DFT results

Task: estimate the DD-PBE0 on HSE06 geometries result for N on As's site next to interstitial H in zinc-blende GaAs (space group F-43m) (charge 0, spin 1/2, about C3v symmetry).
Answer: total net spin on arsenic atoms 0.28 electrons, total net spin on gallium atoms 0.47 electrons, total net spin on hydrogen atoms 0.18 electrons and total net spin on nitrogen atoms 0.06 electrons

Q: What does DD-PBE0 on HSE06 geometries give for As on Ge's site next to a vacancy of Ge in diamond-cubic Ge (space group Fd-3m) (at the measured lattice, charge 0, spin 1/2, about Cs symmetry) (remark: probably depends on the cell's size; sensitive to the k-mesh)?
A: The total net spin on arsenic atoms is 0.01 electrons and the total net spin on germanium atoms is 0.99 electrons.

Q: What does PBEsol on HSE06 geometries give for As on Si's site next to S on O's site in alpha-quartz SiO2 (space group P3221) (charge 0, spin 1/2, about C1 symmetry)?
A: The total net spin on arsenic atoms is 0.27 electrons, the total net spin on oxygen atoms is 0.30 electrons, the total net spin on sulfur atoms is 0.41 electrons and the total net spin on silicon atoms is 0.02 electrons.

Task: estimate the PBEsol on HSE06 geometries result for substitutional As next to substitutional Mg in C (space group No. 227) (charge 0, spin 1/2, about C3v symmetry).
Answer: total net spin on arsenic atoms 0.23 electrons, total net spin on carbon atoms 0.72 electrons and total net spin on magnesium atoms 0.05 electrons